First-principles data

The reaction [C4H7O2]* + Hf(NMe2)4 → NMe2* + [C4H7O2]Hf(NMe2)3 (Hf(NMe2)4 = tetrakis(dimethylamido)hafnium) at a full inhibitor layer of butanoic acid (bound by nPrCOOH + OH* → C4H7O2* + H2O; 3.4 per nm²), less one molecule per cell, on amorphous SiO2 with 4.1 OH per nm² (1.45 nm² cell, gas at 10 Pa) was studied in transition-state theory on HSE06-D3(BJ)//r²SCAN+rVV10 (remark: not checked against measurements; a higher saddle may lie on the way; an unconfirmed saddle; one patch of a glass that a learned potential made; the slab has a lower form; with estimated vibrations), where its log10 of the surface reaction rate constant relative to the adsorbed state, k in s⁻¹, T = 250 °C equals 0.3.

The reaction [C4H10N]* + HfCl4 → Cl* + [C4H10N]HfCl3 at a full inhibitor layer of butylamine (bound by BuNH2 + OH* → C4H10N* + H2O; 4.2 per nm²) on non-crystalline HfO2 with 6.7 surface OH groups per square nanometer (1.19 nm² supercell, gas pressure 10 Pa) was studied in transition-state theory on rev-vdW-DF2//r²SCAN+rVV10 (remark: not checked against measurements; one patch of a glass that a learned potential made; with estimated vibrations), where its log10 of the surface reaction rate constant relative to the adsorbed state, k in s⁻¹, T = 250 °C equals 6.0.

Within transition-state theory on HSE06-D3(BJ)//r²SCAN+rVV10, the reaction [C5H7O2]* + HfCl4 → Cl* + [C5H7O2]HfCl3 at a full inhibitor layer of acetylacetone (enol) (bound by Hacac + NH2* → C5H7O2* + NH3; 3.4 per nm²) on amorphous Si3N4 with surface densities of 4.3 NH2 and 4.3 NH per nm² (1.16 nm² supercell, gas pressure 10 Pa) (remark: not checked against measurements; its edge-sharing tetrahedra may be unusually reactive; one patch of a glass that a learned potential made; the slab has a lower form; with estimated vibrations) is found to have a log10 of the surface reaction rate constant relative to the adsorbed state, k in s⁻¹, T = 250 °C of -19.3.

The reaction O-H* + AlMe2(OiPr) → O-AlMe2* + iPrOH (AlMe2(OiPr) = isopropoxodimethylaluminium) at a full inhibitor layer of aniline (bound by aniline + OH* → C6H6N* + H2O; 4.5 per nm²), less one molecule per cell, on non-crystalline Al2O3 with 7.2 surface OH groups per square nanometer (1.11 nm² supercell, gas pressure 10 Pa) was studied in transition-state theory on optB88-vdW//r²SCAN+rVV10 (remark: not checked against measurements; an unconfirmed saddle; one patch of a glass that a learned potential made; the slab has a lower form; with estimated vibrations), where its log10 of the surface reaction rate constant relative to the adsorbed state, k in s⁻¹, T = 250 °C equals 4.6.

The reaction Hf(NMe2)4 → Hf(NMe2)3* + NMe2* (Hf(NMe2)4 = tetrakis(dimethylamido)hafnium) at a full inhibitor layer of ethanethiol (bound by EtSH → C2H5S* + ½ H2; 6.1 per nm²) on bare W(110) (1.48 nm² cell, gas at 10 Pa) was studied in transition-state theory on optB88-vdW//r²SCAN+rVV10 (remark: not checked against measurements; from a constrained structure, not a true saddle; the inhibitors move aside, over an unknown barrier; with estimated vibrations), where its log10 of the surface reaction rate constant relative to the adsorbed state, k in s⁻¹, T = 250 °C equals -30.3.

Within transition-state theory on rev-vdW-DF2//r²SCAN+rVV10, the reaction Ru(tmm)(CO)3 → C7H5O3Ru* + H* (by C-H scission; Ru(tmm)(CO)3 = tricarbonyl(trimethylenemethane)ruthenium) at a full inhibitor layer of acetylacetone (enol) (bound by Hacac → C5H7O2* + ½ H2; 2.5 per nm²) on clean Ru(0001) (1.57 nm² supercell, gas pressure 10 Pa) (remark: not checked against measurements; with estimated vibrations) is found to have a log10 of the surface reaction rate constant relative to the adsorbed state, k in s⁻¹, T = 250 °C of -4.4.